Computed values

Formula & Case & Method & Remark & Result \\
\hline
gaseous Mo(C6H6)(CO)2 & name: (benzene)dicarbonylmolybdenum & binary-encounter-Bethe (BEB) theory on G0W0 levels//ωB97X-D3(BJ) & not checked against measurements & maximum total ionisation cross section by electron impact 27.7 Å²; incident electron energy at maximum ionization cross section 74 eV \\
gaseous SnH2(OH2) & name: aquadihydridotin & binary-encounter-Bethe (BEB) theory on G0W0 levels//ωB97X-D3(BJ) & this method missed its lab check & maximum total ionisation cross section by electron impact 8.32 Å² \\
gaseous MoO2(OEt) & name: ethoxodioxomolybdenum & binary-encounter-Bethe (BEB) theory on G0W0 levels//ωB97X-D3(BJ) & not checked against measurements & maximum total ionisation cross section by electron impact 15.1 Å²; incident electron energy at maximum ionization cross section 86 eV \\
gaseous Nb(NMe2)4 & name: tetrakis(dimethylamido)niobium & binary-encounter-Bethe (BEB) theory on G0W0 levels//ωB97X-D3(BJ) & not checked against measurements & maximum total ionisation cross section by electron impact 42.5 Å²; incident electron energy at maximum ionization cross section 71 eV \\